Computed values

Within r2SCAN+rVV10, cubic ordered Ga₀.₈₇₅Al₀.₁₂₅P in F-43m is found to have a density of 3.93 g/cm³, an energy above competing phases of 2 meV/atom and a cohesive energy of 3.87 eV/atom.

orthorhombic perovskite NdVO₃(112) was studied in r²SCAN, where its adsorption energy of whole CH4 in r2SCAN equals -0.21 eV.